Calculated properties

tetragonal (P42/nmc) HfO2 co-doped with La on 3.12% and Y on 3.12% of the cation sites, with compensating vacancies on 1.56% of the O sites (fully relaxed Hf30LaYO63 supercell, one special quasi-random structure) was studied in r2SCAN+rVV10 (remark: the tetragonal cell is distorted, and is tetragonal only on average), where its mean Born dynamical charge of La equals 4.20 e, its mean Born dynamical charge of Hf equals 5.21 e, its mean Born dynamical charge of Y equals 3.98 e and its mean Born dynamical charge of O equals -2.61 e.
hexafluoroacetylacetone (enol) adsorbed on a free monolayer of WSe2 (associative (non-dissociative) adsorption at 0.66 nm⁻²) was studied in r2SCAN+rVV10, where its E_def,surf equals 0.00 eV, its adsorbate distortion energy equals 0.02 eV, its interaction energy (E_int) of the distorted fragments, adsorbate and surface equals -0.60 eV and its non-local van der Waals contribution to the adsorption energy equals -0.45 eV.
Within HSE06 hybrid DFT, a C–Bi defect pair (CGe–BiGe) in diamond-cubic germanium (experimental lattice constants, q = 0, C_3v point group) (remark: the cell may be too small) is found to have a ⟨d(C–Ge)⟩ (defect C, 3 neighbors, 64-site cell, 1 k-point) of 2.046 angstrom.
Al(CH3CH(CH2)CH3)2F* decomposition to Al(CH3CH(CH2)CH3)2* + F* on the Al termination of NiAl(100) was studied in optB88-vdW//rev-vdW-DF2 (remark: the same calculation in rev-vdW-DF2 missed its lab check), where its E_TS − E_IS, with the adsorbed reactant as initial state equals 0.49 eV and its E_TS relative to the gas-phase reactant equals -2.07 eV.
Dissolved Au in TiSi2 (Cmcm) (rich limits set by the pure elements or spontaneous vacancies, ignoring other compounds) was studied in RPBE on r2SCAN geometries (remark: not checked against measurements), where its Ti-rich equilibrium activation enthalpy of interstitial diffusion, with its most stable site as the zero of energy equals 5.57 eV and its Si-rich equilibrium activation enthalpy of interstitial diffusion, with its most stable site as the zero of energy equals 4.88 eV.
A Mn–Mg defect pair (MnGa–MgGa) in hexagonal gallium nitride (charge-state-specific ground-state geometry) was studied in r2SCAN meta-GGA (remark: not checked against measurements), where its lowest principal value of the force dipole tensor at defect charge q = -1, Fermi level at the top of the valence band (positive when it dilates the crystal) equals 1.7 eV, its elastic dipole P_mid (intermediate eigenvalue, positive for outward expansion of the crystal), charge -1, E_F = VBM equals 6.6 eV and its largest principal value of the elastic dipole tensor in charge state -1 with the Fermi level at the VBM (positive for lattice expansion) equals 6.9 eV.
O at a vacancy of Cu near Cu on Al's site in Cu2Al3 (P-3m1) (replacing one 1a Al atom) was studied in r2SCAN meta-GGA, where its distance from the O defect atom to the nearest Cu site of the perfect lattice equals 1.30 angstrom.
a polar orthorhombic Hf0.5Zr0.5O2(001) thin film (space group Pca2_1) with silicon-terminated CoSi2(001) top and bottom electrodes shorted together (8 cation planes thick, ordered alloy, fluorite-type CoSi2 strained to fit the film, abrupt single-domain model, polarization counted from cubic fluorite, with 1/2 F added for each outermost cation at its top interface, at the bottom electrode) was studied in PBEsol on r2SCAN+rVV10 geometries (remark: the same calculation in r2SCAN+rVV10 missed its lab check; the electrode is strained by up to 5.1%; an electrode reconstructed; includes any change in the interface's bonding), where its change in electron Schottky barrier height on polarization reversal (P away from minus toward the electrode) equals -0.06 eV.
Within GGA-PBEsol, the band of the symmetric Mo-C stretch of CH2 bonded to two Mo and O (mixed with the skeletal bend at O bonded to C and two Mo; skeletal bend at Mo bonded to C and 10 Mo; one mode per cell) at the reacting site after the step OMe* → H2C=O* + H* (earlier: OMe is adsorbed alone) on Mo(110) (clean) (cell area 1.1 nm²) (remark: not checked against measurements; the product may have lower forms) is found to have an I_IR per cell (E ⊥ surface) of 0.1 km/mol.
SnO2:Se (P42/mnm, 3.12% of the O sublattice, [Se] = 1.7×10²¹ cm⁻³) (q = 0 dopants in a periodic supercell, undoped-host r2SCAN lattice parameters, site symmetry C_s, scalar-relativistic) was studied in HSE06 on r2SCAN geometries (remark: this method missed its lab check; another form is close in energy, and other methods may prefer it; other states lie between the host-like edges), where its calculated shift in bandgap energy from the undoped to the doped crystal (host-like band edges) equals 0.308 eV.
Within r2SCAN+rVV10, (0001)-oriented wurtzite Zn0.67Mg0.33O between short-circuited silicon-terminated NiSi2(111) electrodes (8 cation planes, ordered alloy with zigzag chains of the minority cation, fluorite-type NiSi2 strained to the film, abrupt single-domain model) (remark: not checked against measurements) is found to have an out-of-plane strain at the film centre with respect to bulk constrained to the same in-plane lattice of 0.0 % and an average out-of-plane polar cation–anion displacement in the bulk of 0.61 angstrom.
Pb incorporated on the Al sublattice (PbAl) in Ga7AlAs8 (F-43m) (alloy with ordered site occupancies) was studied in r2SCAN with HSE06 band edges (remark: spin-orbit coupling matters here, and is left out; this method missed its lab check), where its (+1/0) charge transition level above the VBM equals 1.32 eV and its (+1/0) charge transition level below the CBM equals 0.17 eV.
Al(hfac)I adsorbed on Al/Cu-terminated θ-CuAl2(101) (hfac: hexafluoroacetylacetonate) was studied in rev-vdW-DF2 (remark: this method missed its lab check), where its formation energy from Al(s), HI(g), H2O(g), CH4(g), HF(g) and H2(g) equals 5.24 eV.
W in an interstitial position (W_{i}) in ScAl7N8 (Cm) (alloy with ordered site occupancies) was studied in DD-RSH-CAM (remark: a lower state may be missing; spin-orbit coupling matters here, and is left out; less sure for a partly filled d or f shell; a charge may not be stable; this method missed its lab check), where its (-2/-3) charge transition level above the VBM equals 6.00 eV and its (-2/-3) charge transition level below the CBM equals 0.01 eV.
Within optB88-vdW on rev-vdW-DF2 geometries, an ordered monolayer of the carboxylic acid C7H5F9O2 (R-COOH → RCOO* + H*, R = 1H,1H,2H,2H-perfluorohexyl, H* on a surface anion) on bare m-ZrO2(-111) surface (2.25 molecules/nm², 1 per cell) (remark: this kind of calculation missed its lab check; such changes were mostly too negative) is found to have a coating-induced vacuum level shift without band bending of -0.68 eV.
AlEt3 adsorbed on hydroxylated β-Ga2O3(010), with 5.8 terminal OH and 5.8 bridging OH per nm² (associative (non-dissociative) adsorption at 0.73 nm⁻²) was studied in HSE06-D3//r2SCAN+rVV10 (remark: not checked against measurements; counts from the monomer, though the vapour can be largely dimers), where its adsorption energy (negative if bound) equals -1.80 eV.
A Si atom (in Cl5Si2; bonded to 2 Cl and Si, and to O of the surface) of the adsorbed product of the step O-H* + Si2Cl6 → O-Si(SiCl3)Cl2* + HCl (SiCl3 = trichlorosilyl) on amorphous Al2O3 with a surface OH density of 7.2 nm⁻² (surface concentration Γ = 0.90 nm⁻²) was studied in PBEsol ΔSCF on r2SCAN+rVV10 geometries (remark: its lab check passed, but had no case like this; one small patch, and a learned potential made the glass; the surface is metastable, as it has a lower form; the product may have lower forms), where its Si 2p3/2 binding energy (referenced to the vacuum level of the adsorbate-free surface, calibrated to one measured line) equals 107.16 eV.
Within HSE06 ΔSCF on r2SCAN geometries, a Ti–S defect pair (TiHf–SO) in m-hafnium oxide (charge 0, on the O site with 4 Hf at 2.14 to 2.25 Å, atom: S with 1 Ti at 2.29 Å, 3 Hf at 2.48 to 2.49 Å and 6 O at 2.72 to 2.93 Å, part of the defect) (remark: such values missed their lab check, which had only other elements) is found to have a S 2p core-level binding energy shift relative to substitutional S on the O site in charge state 0 of 0.36 eV.
Within LAK on r2SCAN geometries, an O atom (bonded to 1 In and 2 Ga; 3.55 Å from the defect) at interstitial H (charge +1; as a hydroxyl; nearest metals Ga at 2.2 Å, Ga at 2.4 Å, Zn at 2.5 Å, In at 3.0 Å and In at 3.0 Å) in amorphous 3:2:1 indium-gallium-zinc oxide (remark: such values missed their lab check; a learned potential made the glass) is found to have a ¹⁷O NMR quadrupolar coupling parameter C_Q of 5.61 MHz.
Within RPBE at r2SCAN's lattice, Na on Sn's site next to interstitial H in alpha-SnO (P4/nmm) (charge 0, C1 symmetry) is found to have a hydrogen–oxygen bond distance in the defect center of 0.988 angstrom and an average distance between the defect Na atom and 3 neighboring O atoms of 2.283 angstrom.
Within r2SCAN meta-GGA, a Ga atom (neighbours O at 1.88, 1.90 and 1.90 Å; nearest metal Ga at 2.66 Å; 1.44 Å from the defect) at an O vacancy with one H 3.0 Å away (charge 0; as a hydroxyl; the missing O was bonded to 1 In and 2 Ga; the metals nearest to the vacant site are Ga at 1.4 Å, In at 1.7 Å, Ga at 1.7 Å, Ga at 3.3 Å and Ga at 3.4 Å) in amorphous 1:4:1 indium-gallium-zinc oxide (remark: not checked against measurements; a learned potential made the glass; it may ionize in a larger cell; this method's Ga and In couplings were 30 to 70% too small in two measured radicals; the isotropic part lacks core polarization) is found to have an A_iso(⁶⁹Ga) of -182 MHz, a gallium-69 principal hyperfine value of least magnitude of -145 MHz, an intermediate-magnitude ⁶⁹Ga A-tensor principal component of -199 MHz and a principal value of A(⁶⁹Ga) with the largest magnitude of -204 MHz.
Within r2SCAN + a Boltzmann size-effect model, Nb3B4 (Immm) ((111) single crystal, in-plane transport perpendicular to [1-10], fully diffuse surface scattering (p = 0)) (remark: not checked against measurements; its bulk resistivity comes from a calculation that missed its lab check) is found to have a ρ_film (5 nm, 295 K) of 22.5 uOhm cm, a ρ_film (10 nm, 295 K) of 17.1 uOhm cm and a ρ_film (20 nm, 295 K) of 14.1 uOhm cm.
the elementary step Ta(CH3O)4(NH3)* → Ta(CH3OH)(CH3O)3(NH2)* on the N termination of ε-TaN(10-11) was studied in rev-vdW-DF2, where its N-H separation at the saddle point for the dissociating bond equals 1.47 angstrom, its oxygen-hydrogen distance in the activated complex (bond being formed) equals 1.10 angstrom, its ν_imag of the transition state (magnitude, slab frozen) equals 295 cm-1, its total net Bader charge of the adsorbed species in the TS geometry equals -0.46 e and its zero-point energy contribution to the forward activation barrier equals -0.13 eV.
Within HSE06 on r2SCAN geometries, BAs (space group F-43m) doped with Sn to 1.1×10²¹ cm⁻³ (3.12% substitution of B) (periodically repeated neutral dopants, lattice constants fixed at the undoped r2SCAN values, no SOC) (remark: not checked against measurements) is found to have a Fermi energy E_F above the conduction-band minimum (CBM) of 0.282 eV.
In diffusion via vacancies in HfC (hafnium carbide) (Fm-3m) (substituting for Hf, as a complex with a vacant Hf site) was studied in r2SCAN meta-GGA, where its Q_Bader(In), lowest-energy state equals 1.00 e, its magnetic moment of the indium atom in the minimum-energy configuration equals 0 μ_B, its relaxation volume in the lowest-energy state equals 3.9 Å3 and its shortest In–C interatomic distance in the most stable configuration equals 2.37 angstrom.
a C dangling bond (backed by three Si, a C adatom over a second-layer C) with added Cl near the interface of SiO2 on the polar faces of 4H-SiC (0.4 Å into the amorphous SiO2 from interface 1, the Si face, (0001), of 4H-SiC against SiO2) was studied in HSE06 hybrid DFT (remark: one site in one model; the site was built around H, so may be tight; a lower structure may be missing; the passivant also bonds to other atoms; the defect moves or rebonds away from this site; not checked against measurements), where its energy required to remove the bound Cl as a free atom when the Fermi level lies at the 4H-SiC valence band maximum (VBM) equals 2.28 eV.
gaseous InHF (name: fluorohydridoindium) was studied in binary-encounter-Bethe (BEB) theory on G0W0 levels//ωB97X-D3(BJ) (remark: not checked against measurements), where its electron ionization (EI) cross-section peak energy equals 94 eV.
Within r2SCAN with semicore states, a Ga atom (bonded to 5 O at 1.91 to 1.99 Å) in amorphous Ga-Zn-O with Ga:Zn = 1:2 (pristine, quenched model 6) (remark: such values missed their lab check; a learned potential made the glass) is found to have a ⁷¹Ga quadrupolar coupling constant C_Q of 11.6 MHz.
a bilayer of GaSe-type Ga2SSe (S-Ga-Ga-Se from the bottom) sliding from AbbA BccB to AbbA CaaC stacking (stacking listed bottom to top, anions in uppercase) was studied in optB86b-vdW (remark: not checked against measurements; sensitive to the choice of valence shells), where its interlayer binding energy (in AbbA BccB stacking) equals 18.96 meV/Å², its sliding barrier (out of AbbA BccB stacking) equals 15.60 meV per unit cell, its sliding barrier per area (out of AbbA BccB stacking) equals 1.328 meV/Å², its sliding barrier (out of AbbA CaaC stacking) equals 12.37 meV per unit cell and its peak interlayer shear stress (out of AbbA BccB stacking) equals 307 MPa.
Within r2SCAN with HSE06 band edges, interstitial F in zinc-blende ZnS (F-43m) (in the growth that favours it most, with chemical potentials relative to the elements of -2.92 eV for F) (remark: a lower state may be missing; not checked against measurements) is found to have a formation energy (charge +1, Fermi level at VBM) of 1.63 eV, a formation energy (charge -1, Fermi level at VBM) of 2.70 eV and a formation energy for E_F in the middle of the band gap of 1.01 eV.
PF2O(ads) → PFO(ads) + F(ads) on the Co(0001) surface was studied in r2SCAN+rVV10//rev-vdW-DF2 (remark: not checked against measurements), where its reaction energy relative to isolated adsorbed species, without coadsorbate interactions equals 0.30 eV.
Within HSE06 on r2SCAN geometries, an O atom (bonded to 1 In and 2 Ga; 3.06 Å from the defect) at an O vacancy (charge +2; the missing O was bonded to 2 Ga and 1 Zn; nearest metals Ga at 2.0 Å, Zn at 2.1 Å, Zn at 2.7 Å, Ga at 3.2 Å and Ga at 3.2 Å) in amorphous In-Ga-Zn oxide (In:Ga:Zn = 2:3:1) (remark: such values missed their lab check; a learned potential made the glass; includes a lasting rearrangement of the glass) is found to have a ¹⁷O NMR quadrupolar coupling parameter C_Q of -4.32 MHz.